Simulation summary

## dissociation of an isolated CF3 molecule into CF2 and F⁻ upon capture of a free electron
ωB97M-V//ωB97X-D3(BJ) results
remark: not checked against measurements
thermodynamic threshold (T = 0 K): 0.20 eV

## dissociation of an isolated RuCl2(CO)2 molecule into RuCl(CO)2 and Cl⁻ upon capture of a free electron
PBE0-D3(BJ)//ωB97X-D3(BJ) results
remark: not checked against measurements
thermodynamic threshold (T = 0 K): -0.69 eV

## dissociative attachment process e + WOI → O + WI⁻ in the gas phase
CCSD(T)//ωB97X-D3(BJ) results
remark: not checked against measurements; some of this molecule's thresholds have a large triples correction; a ground state's spin is unsure
thermodynamic threshold (T = 0 K): 5.77 eV

## gas-phase dissociative ionization e⁻ + SiH3(Me-amd) → SiH2(Me-amd) + H⁺ + 2 e⁻, Me-amd: N,N'-dimethylacetamidinato
r²SCAN-D4//ωB97X-D3(BJ) results
remark: not checked against measurements
thermodynamic threshold (T = 0 K): 17.27 eV

## dissociative attachment process e + TiH2Cl → Cl + TiH2⁻ in the gas phase
ωB97M-V//ωB97X-D3(BJ) results
remark: not checked against measurements; a ground state's spin is unsure
thermodynamic threshold (T = 0 K): 4.11 eV

## the gas-phase dissociative ionization e⁻ + TaCl4(NH2) → TaCl4⁺ + NH2 + 2 e⁻
ωB97M-V//ωB97X-D3(BJ) results
remark: not checked against measurements
thermodynamic threshold (T = 0 K): 10.83 eV

## the gas-phase ion-pair formation e⁻ + Ir(NMe2)2 → Ir(NMe2)⁺ + NMe2⁻ + e⁻
B2GP-PLYP-D3(BJ)//ωB97X-D3(BJ) results
remark: not checked against measurements; a ground state's spin is unsure
thermodynamic threshold (T = 0 K): 10.22 eV

## gas-phase dissociative ionization e⁻ + TaCl2(OMe) → TaCl2 + OCH3⁺ (rearranged) + 2 e⁻
B2GP-PLYP-D3(BJ)//ωB97X-D3(BJ) results
remark: not checked against measurements; a ground state's spin is unsure
thermodynamic threshold (T = 0 K): 12.35 eV

## gas-phase ion-pair dissociation e⁻ + WH2 → WH⁺ + H⁻ + e⁻
r²SCAN-D4//ωB97X-D3(BJ) results
remark: not checked against measurements
thermodynamic threshold (T = 0 K): 10.36 eV

## gas-phase dissociative electron attachment e⁻ + CuCp(C2H4) → Cu(C2H4)⁻ (as loosely held pieces) + Cp
B2GP-PLYP-D3(BJ)//ωB97X-D3(BJ) results
remark: not checked against measurements
thermodynamic threshold (T = 0 K): 3.08 eV

## dissociative attachment process e + RhHCl → Cl + RhH⁻ in the gas phase
r²SCAN-D4//ωB97X-D3(BJ) results
remark: not checked against measurements
thermodynamic threshold (T = 0 K): 2.39 eV

## the gas-phase dissociative electron attachment e⁻ + ICl3 → ICl2⁻ + Cl
r²SCAN-D4//ωB97X-D3(BJ) results
remark: not checked against measurements
thermodynamic threshold (T = 0 K): -2.69 eV

## dissociative electron attachment to gas-phase RhH(PF3)3 forming PF3⁻ and RhH(PF3)2
B2GP-PLYP-D3(BJ)//ωB97X-D3(BJ) results
remark: not checked against measurements
thermodynamic threshold (T = 0 K): 2.22 eV

## the gas-phase dissociative electron attachment e⁻ + FeI(CO)4 → Fe(CO)4⁻ + I
r²SCAN-D4//ωB97X-D3(BJ) results
remark: not checked against measurements
thermodynamic threshold (T = 0 K): -0.40 eV

## the gas-phase dissociative electron attachment e⁻ + P(NH2)2 → P(NH2) + NH2⁻
PBE0-D3(BJ)//ωB97X-D3(BJ) results
remark: not checked against measurements; a ground state's spin is unsure
thermodynamic threshold (T = 0 K): 2.73 eV

## gas-phase ion-pair formation e⁻ + TaF5(thf) → TaF4(thf)⁺ + F⁻ + e⁻, thf: tetrahydrofuran
ωB97M-V//ωB97X-D3(BJ) results
remark: not checked against measurements
thermodynamic threshold (T = 0 K): 9.02 eV

## dissociative electron attachment to gas-phase Ni(CO)2(PF3) forming PF3⁻ and Ni(CO)2
PBE0-D3(BJ)//ωB97X-D3(BJ) results
remark: not checked against measurements
thermodynamic threshold (T = 0 K): 1.53 eV

## gas-phase dissociative electron attachment e⁻ + SiH(OMe)3 → Si(OMe)3⁻ + H
ωB97M-V//ωB97X-D3(BJ) results
remark: not checked against measurements
thermodynamic threshold (T = 0 K): 2.64 eV

## gas-phase ion-pair formation e⁻ + SiEt(OMe)2 → Si(OMe)2⁺ + C2H5⁻ + e⁻
r²SCAN-D4//ωB97X-D3(BJ) results
remark: not checked against measurements
thermodynamic threshold (T = 0 K): 10.30 eV

## gas-phase dissociative attachment (e + NHCl2 → H + NCl2⁻, anion made up of weakly associated fragments)
PBE0-D3(BJ)//ωB97X-D3(BJ) results
remark: not checked against measurements
thermodynamic threshold (T = 0 K): 1.15 eV

## electron-impact cracking of MoOCl2 gas to MoOCl⁺ + Cl + 2e⁻
r²SCAN-D4//ωB97X-D3(BJ) results
remark: not checked against measurements
thermodynamic threshold (T = 0 K): 12.82 eV

## gas-phase ion-pair formation e⁻ + ZrCl3(NEtMe) → ZrCl3⁻ + NEtMe⁺ (rearranged) + e⁻
B2GP-PLYP-D3(BJ)//ωB97X-D3(BJ) results
remark: not checked against measurements; a ground state's spin is unsure; spin-contaminated
thermodynamic threshold (T = 0 K): 7.90 eV

## gas-phase ion-pair formation e⁻ + GaHMe2 → GaHMe⁺ + CH3⁻ + e⁻
B2GP-PLYP-D3(BJ)//ωB97X-D3(BJ) results
remark: not checked against measurements
thermodynamic threshold (T = 0 K): 9.61 eV

## gas-phase dissociative electron attachment e⁻ + SiF3(OiPr) → SiF2(OiPr)⁻ + F
r²SCAN-D4//ωB97X-D3(BJ) results
remark: not checked against measurements
thermodynamic threshold (T = 0 K): 5.05 eV